Simulation summary

[MACE-MPA-0 (machine-learned potential)] HfCo4Zn2Ge (P4/mmm, tetragonal) (remark: without LO-TO splitting): top zone-centre optical mode = 267 cm-1
[PBEsol] MnSO4 (Cmcm), -2.4% biaxial strain in the (001) plane (remark: without LO-TO splitting): top zone-centre optical mode = 1210 cm-1
[PET-OMat-S (machine-learned potential)] RhAgPtNiAl4 (Pmmm, orthorhombic) (remark: without LO-TO splitting): top zone-centre optical mode = 360 cm-1
[MACE-MPA-0 (machine-learned potential)] Ba5As2OTe (P4/mmm, tetragonal) (remark: without LO-TO splitting): top zone-centre optical mode = 243 cm-1
[PET-OMat-S (machine-learned potential)] NaLi2AcP2 (P-3m1) (remark: without LO-TO splitting): top zone-centre optical mode = 363 cm-1
[SevenNet-l3i5 (machine-learned potential)] ordered Al2Zr0.5Hf0.5O5 (Amm2, orthorhombic) (remark: without LO-TO splitting): top zone-centre optical mode = 831 cm-1
[SevenNet-l3i5+D3(BJ) (machine-learned potential)] K2Ge2Br4ICl (Pm) (remark: without LO-TO splitting): top zone-centre optical mode = 269 cm-1
[PET-OMat-S (machine-learned potential)] Hf7Ga2O6 (C2/m) (remark: without LO-TO splitting): top zone-centre optical mode = 573 cm-1
[PET-OMat-S (machine-learned potential)] UIn (P4/mmm, tetragonal) (remark: without LO-TO splitting): top zone-centre optical mode = 136 cm-1
[SevenNet-0 (machine-learned potential)] LiTiPb2O6 (R3, rhombohedral) (remark: without LO-TO splitting): top zone-centre optical mode = 603 cm-1
[PET-OMat-S (machine-learned potential)] Mg6S5Te (R3, rhombohedral) (remark: without LO-TO splitting): top zone-centre optical mode = 339 cm-1
[SevenNet-l3i5 (machine-learned potential)] UAgSi (P63/mmc) (remark: without LO-TO splitting): top zone-centre optical mode = 278 cm-1